MgGaAl14 (space group Amm2) | DFT-r2SCAN | volume per atom 16.4 A^3/atom
Pt3As2 (space group Ibam) | DFT-r2SCAN | volume per atom 16.9 A^3/atom
TlAg2SrF8 (space group P2/m) | DFT-r2SCAN | volume per atom 14.4 A^3/atom
Y4CuIn3 (space group P4/mmm) | DFT-r2SCAN | volume per atom 25.1 A^3/atom
YTa2Fe9 (space group R-3m) | DFT-r2SCAN | volume per atom 13.9 A^3/atom
CaTiAs (space group P4/nmm) | DFT-r2SCAN | volume per atom 21.1 A^3/atom
K5Co2O4 (space group P-1) | DFT-r2SCAN | volume per atom 20.2 A^3/atom
K3Sr3GaSb4 (space group P63mc) | r2SCAN+rVV10 | volume per atom 36.1 A^3/atom
K3PbRh3O8 (space group R-3m) | DFT-r2SCAN | volume per atom 13.9 A^3/atom
Ni2FeV3(PO4)6 (space group P1) | r2SCAN+U | volume per atom 11.8 A^3/atom
Sr7H12At2 (space group P-6) | DFT-r2SCAN | volume per atom 18.1 A^3/atom
Ti3MnRh2Al3 (space group P-62m) | DFT-r2SCAN | volume per atom 14.6 A^3/atom
BaAgSn (space group P63/mmc) | DFT-r2SCAN | volume per atom 32.9 A^3/atom
In5I5Br (space group C2/m) | r2SCAN+rVV10 | volume per atom 39.1 A^3/atom
BeCr2S4 (space group Fd-3m) | DFT-r2SCAN | volume per atom 16.2 A^3/atom
Sc2CoGa (space group P4/mmm) | DFT-r2SCAN | volume per atom 17.3 A^3/atom